GaBAsSb (R3m) by PET-OMAD-S (machine-learned potential) => bulk modulus 79 GPa
AgNO<sub>3</sub> (R-3c), same cell size and shape as NaNO<sub>3</sub> by LDA => bulk modulus 76 GPa [experimental value: unstrained AgNO3 (Pbca): bulk modulus 28.8 GPa]
Tl2SnF6 (P-3m1) by PBEsol => bulk modulus 34 GPa
ordered Si<sub>0.5</sub>Ge<sub>0.5</sub> (P3m1) by GFN1-xTB (tight binding) => bulk modulus 77 GPa
NaBiZr<sub>2</sub>O<sub>6</sub> (R3) by MACE-MPA-0 (machine-learned potential) => bulk modulus 111 GPa
HgTe (F-43m) by PBEsol => bulk modulus 42 GPa [experimental value: bulk modulus 43.7 GPa (single crystal, 290 K, from measured single-crystal stiffnesses)]
ordered Sn<sub>0.5</sub>Si<sub>0.5</sub>O<sub>2</sub> (Pc) by PBEsol => bulk modulus 35 GPa
ScInO<sub>3</sub> (R3c) by LDA => bulk modulus 189 GPa
Mg4SnSiO8 (P3m1) by PBEsol => bulk modulus 109 GPa
Li<sub>2</sub>TaAsO<sub>6</sub> (P4/m) by PBE => bulk modulus 163 GPa
MnFeCoNi (Pmmm) by SevenNet-l3i5 (machine-learned potential) (remark: doubtful: it relaxed to a cell whose proportions differ from the given one's by over 8%) => bulk modulus 186 GPa
NaSr<sub>2</sub>O<sub>6</sub>Br (Fm-3m) by MACE-MPA-0 (machine-learned potential) => bulk modulus 92 GPa
ordered Mg<sub>0.5</sub>Hg<sub>0.5</sub>Se (P-4m2), same cell size and shape as CdHgSe<sub>2</sub> by CHGNet 0.3.0 (machine-learned potential) => bulk modulus 35 GPa
RuRhGa<sub>2</sub> (Fm-3m), same cell size and shape as RuCoGa<sub>2</sub> by PET-OMAD-S (machine-learned potential) => bulk modulus 285 GPa
HfRhSi (P-62m) by SevenNet-0 (machine-learned potential) => bulk modulus 181 GPa
MgSnN<sub>2</sub> (P3m1) by LDA => bulk modulus 121 GPa